| compound | symmetry | case | functional | remark | electron effective mass [mₑ] |
|---|---|---|---|---|---|
| BiGaSeO6 | P312 | - | HLE17 | - | 0.92 |
| Mg2GeZnO4 | Pmm2 | - | optB88-vdW | - | 0.40 |
| InSc<sub>2</sub>Y<sub>2</sub>N<sub>5</sub> | Immm | - | PBEsol | - | 0.29 |
| Ca<sub>2</sub>AsCl | P4/mmm | - | rSCAN | - | 0.19 |
| TiGeO<sub>4</sub> | I-4m2 | +2.4% biaxial (001) strain at constant perpendicular cell length | PBEsol | doubtful | 1.08 |
| triclinic As2OSeS | P1, no. 1 | - | r²SCAN+D4 | - | 0.27 |
| ordered In<sub>0.6</sub>Ga<sub>0.4</sub>P | R3m | - | HSE06 | - | 0.11 |
| Hf<sub>4</sub>N<sub>4</sub>SO | Cmmm | - | PBEsol | doubtful | 0.31 |
| Ga<sub>2</sub>Se<sub>5</sub> | I4/m | - | PBEsol+D3(BJ) | - | 0.22 |
| VCu<sub>3</sub>S<sub>2</sub>Te<sub>2</sub> | Cmm2 | - | r2SCAN | - | 1.42 |
| ZnCdI<sub>3</sub>Br | P1 | - | HSE06+D3(BJ) | - | 0.33 |
| Ti<sub>2</sub>Si<sub>3</sub>C<sub>5</sub> | P3m1 | - | GLLB-SC | doubtful | 0.99 |
| Zn<sub>3</sub>PbSe<sub>2</sub>Te<sub>2</sub> | Cm | - | LDA | - | 0.16 |
| Ta<sub>2</sub>Mg<sub>4</sub>O<sub>9</sub> | P6<sub>3</sub>/m | - | PBEsol | - | 0.91 |
| BeZn3S4 | P-43m | - | r²SCAN+D3(BJ) | - | 0.27 |
| Pt<sub>2</sub>K<sub>4</sub>Se<sub>3</sub>S | C2 | - | r²SCAN+SOC | - | 0.60 |
| HgBeS<sub>2</sub> | R3m | - | r2SCAN | - | 0.17 |
| NbScCa<sub>2</sub>O<sub>6</sub> | Fm-3m | - | LDA | - | 0.55 |
| Mg2CdP2 | P3m1 | - | r2SCAN | - | 0.25 |
| AuCs<sub>2</sub>H<sub>5</sub> | I4mm | - | r2SCAN | - | 0.78 |
| GaScAg<sub>2</sub>SSe<sub>3</sub> | P1 | - | r2SCAN | - | 0.86 |
| PbCd2SeS2 | Cm | - | PBEsol | - | 0.48 |
| LaHfTaO6 | P42nm | - | TM | - | 2.10 |
| Al<sub>3</sub>AgCu<sub>2</sub>O<sub>6</sub> | C2/m | - | vdW-DF-cx | - | 0.59 |
| ZnMg<sub>2</sub>CdSeTe<sub>3</sub> | Amm2 | - | HSE06 | - | 0.18 |
| Ge3Si | P-4m2 | at 2 GPa | LDA | doubtful: the gap is so narrow that the bands may be inverted | 0.10 |
| Zr<sub>2</sub>TiHfS<sub>6</sub>Se<sub>2</sub> | Cm | - | r2SCAN | doubtful | 0.77 |
| Be<sub>4</sub>KAs<sub>3</sub> | P4/mmm | - | PBEsol | - | 0.39 |
| Cd<sub>2</sub>Zn<sub>3</sub>BeS<sub>4</sub>Se<sub>2</sub> | P1 | - | HSE06 | - | 0.19 |
| Hg<sub>3</sub>BeS<sub>4</sub> | I-42m | - | r2SCAN | - | 0.11 |
| Pb<sub>2</sub>SrBa<sub>3</sub>S<sub>8</sub> | C2 | - | r2SCAN | - | 0.77 |
| Rb2TaNbS6 | Imm2 | - | r2SCAN | - | 0.80 |